{"formula": "K atom dissolved interstitially in amorphous Ta39Al14N47", "case": "initial guess: largest voids, structure relaxed, mean across sites", "xc": "DFT-r2SCAN", "remark": "a learned potential made the glass", "QB(K), relaxed site [e]": 0.67, "volume enclosed by the zero-flux surfaces around K at its equilibrium site [Å3]": 13.8, "magnetic moment of K at rest [μB]": 0, "first-neighbour distance of the K atom at its local energy minimum [Å]": 2.50}